Calculated properties

DFT-r2SCAN predicts that ordered TaCoSi0.5Ge0.5 (Pm, No. 6) (remark: doubtful: the result may have an error that comes from the set-up or the analysis) has a d_avg (Co site to first-shell neighbours) of 2.662 Å.